GeAsSe in Pnna, C on Se's site by r2SCAN+rVV10 (remark: this charge state isn't settled) → shortest C–Ge separation, defect charge -2 1.91 Å, C dopant offset from the lattice site at q = -2 0.95 Å
Ge4Se3S in P-1, triclinic, point defect C_Se, an ordered alloy, on the 2i site with 3 Ge neighbours at a mean 2.57 Å by r2SCAN+rVV10 → shortest C–Ge separation, defect charge 0 1.83 Å, C dopant offset from the lattice site at q = 0 0.50 Å, shortest C–Ge separation, defect charge -1 2.03 Å, C dopant offset from the lattice site at q = -1 0.28 Å, shortest C–Ge separation, defect charge -2 2.03 Å, C dopant offset from the lattice site at q = -2 0.30 Å
rutile GeO2 in P42/mnm, C on O's site by DFT-r2SCAN → shortest C–Ge separation, defect charge 0 1.95 Å, C dopant offset from the lattice site at q = 0 0.04 Å
germanium, point defect C_i by DD-RSH-CAM → shortest C–Ge separation, defect charge +1 1.87 Å, shortest C–Ge separation, defect charge 0 1.87 Å, shortest C–Ge separation, defect charge -1 1.90 Å
rhombohedral germanium(II) telluride, point defect C_Ge by DFT-HSE06 (remark: this charge state isn't settled) → shortest C–Ge separation, defect charge 0 2.00 Å, C dopant offset from the lattice site at q = 0 2.76 Å, shortest C–Ge separation, defect charge -2 2.02 Å, C dopant offset from the lattice site at q = -2 2.51 Å